Simulation summary

Compound, System, Method, Remark, ⁷¹Ga quadrupole coupling C_Q (eQV_zz/h) [MHz]
low-density non-crystalline InGaZnO₄ (mass density 5.53 g/cm³), "Ga atom (bonded to 4 O at 1.80 to 1.91 Å), non-defective cell, melt-quench realization 1", r2SCAN with semicore states, such values missed their lab check; a learned potential made the glass, 20.8